* bare (110) face of tungsten, reaction [S]* + HfCpCl3 → Cl* + [S]Hf(C5H5)Cl2* (HfCpCl3 = trichloro(cyclopentadienyl)hafnium) at a full inhibitor layer of butanethiol (bound by BuSH → C4H9* + S* + ½ H2; 2.7 per nm²), at a gas pressure of 10 Pa, in a 1.48 nm² simulation cell: transition-state theory on rev-vdW-DF2//r²SCAN+rVV10 (remark: not checked against measurements; an unconfirmed saddle; the top may be a constrained point on the way into the layer; with estimated vibrations) decadic logarithm of the rate coefficient in s⁻¹ for reaction out of the adsorbed state at 250 °C 4.5
* methylated amorphous SiO2 (a model of SiOCH), with 2.8 Si-CH3 and 1.4 OH per nm², carrying the product of O-H* + MoOCl4 → O-MoOCl3* + HCl, reaction MoOCl3* + H2 → MoHCl3(OH)*, 1.45 nm² cell, gas at 10 Pa: transition-state theory on optB88-vdW//r²SCAN+rVV10 (remark: not checked against measurements; one patch of a glass that a learned potential made; the reference surface relaxed to a lower form; the slab may have a lower form; with estimated vibrations) decadic logarithm of the rate coefficient in s⁻¹ for reaction out of the adsorbed state at 250 °C -10.2
* amorphous Si3N4 with 4.3 NH2 and 4.3 NH per nm², reaction N-H* + HfCpCl3 → N-Hf(C5H5)Cl2* + HCl (HfCpCl3 = trichloro(cyclopentadienyl)hafnium) at a full inhibitor layer of acetylacetone (enol) (bound by Hacac + NH2* → C5H7O2* + NH3; 3.4 per nm²), 1.16 nm² cell, gas at 10 Pa: transition-state theory on rev-vdW-DF2//r²SCAN+rVV10 (remark: not checked against measurements; from a constrained structure, not a true saddle; its edge-sharing tetrahedra may be unusually reactive; one patch of a glass that a learned potential made; the slab has a lower form; with estimated vibrations) decadic logarithm of the rate coefficient in s⁻¹ for reaction out of the adsorbed state at 250 °C -45.6
* amorphous HfO2 with 6.7 OH per 100 Å² of surface, reaction C3H9Si* + H2O → C3H10OSi + H* at a full inhibitor layer of hexamethyldisilazane (bound by SiMe3(NHSiMe3) + H* → SiC3H9* + SiC3H11N; 2.5 per nm²), at a gas pressure of 10 Pa, in a 1.19 nm² simulation cell: transition-state theory on rev-vdW-DF2//r²SCAN+rVV10 (remark: r2SCAN+rVV10 missed its lab check on layers' densities and losses; one patch of a glass that a learned potential made; with estimated vibrations) decadic logarithm of the rate coefficient in s⁻¹ for reaction out of the adsorbed state at 250 °C -6.7
* bare Ru(0001), reaction [C4H10O3P]H* + RuCp2 → [C4H10O3P]Ru(C5H5)* + CpH (RuCp2 = bis(cyclopentadienyl)ruthenium) at a full inhibitor layer of butylphosphonic acid (bound by BuPO3H2 → PC4H10O3* + ½ H2; 5.7 per nm²), less one molecule per cell,, 1.57 nm² cell, gas at 10 Pa: transition-state theory on optB88-vdW//r²SCAN+rVV10 (remark: not checked against measurements; from a constrained structure, not a true saddle; the reference layer relaxed to a lower form; with estimated vibrations) decadic logarithm of the rate coefficient in s⁻¹ for reaction out of the adsorbed state at 250 °C -18.8
* amorphous Al2O3 with 7.2 OH per 100 Å² of surface, reaction O-H* + MoOCl4 → O-MoOCl3* + HCl at a full inhibitor layer of bis(dimethylamino)dimethylsilane (bound by SiMe2(NMe2)2 + H* → SiC4H12N* + C2H7N; 1.8 per nm²), at a gas pressure of 10 Pa, in a 1.11 nm² simulation cell: transition-state theory on rev-vdW-DF2//r²SCAN+rVV10 (remark: not checked against measurements; from a constrained structure, not a true saddle; one patch of a glass that a learned potential made; the products lie above the transition state; the slab has a lower form; with estimated vibrations) decadic logarithm of the rate coefficient in s⁻¹ for reaction out of the adsorbed state at 400 °C 11.2, log10 of the reaction probability per impingement at T = 400 °C -1.5